DFT results

DFT (r2SCAN) run on Ba1 Ca6 Sr10 (space group P-31m, No. 162) finished: first-neighbor distance r(Sr–Ca) = 3.90 Å, shortest Sr–Sr distance = 4.03 Å, first-neighbor distance r(Ba–Ca) = 4.25 Å
DFT (r2SCAN) run on Ag1 Al3 (space group P-1, No. 2) finished: first-neighbor distance r(Ag–Al) = 2.77 Å, shortest Al–Al distance = 2.79 Å
DFT (r2SCAN) run on Bi1 Na3 O8 V2 (space group P2_1/c, No. 14) finished: first-neighbor distance r(V–O) = 1.66 Å, first-neighbor distance r(Na–O) = 2.30 Å, first-neighbor distance r(Bi–O) = 2.33 Å
r2SCAN+rVV10 run on Ag6 Au1 Te4 (space group Cm, No. 8) finished: first-neighbor distance r(Au–Te) = 2.73 Å, first-neighbor distance r(Ag–Te) = 2.80 Å, shortest Ag–Ag distance = 2.82 Å